{"formula": "bare CoO(100)", "case": "ligand transfer O* + SO2Cl2 → O-SO2Cl* + Cl*, which hands Cl to a top Co atom (originally bonded to 5 O), 1.42 nm² cell", "xc": "r2SCAN+rVV10", "remark": "includes a rearrangement of the surface", "new chlorine–cobalt bond length in the product [Å]": 2.45, "new sulfur–oxygen bond length in the product [Å]": 1.50}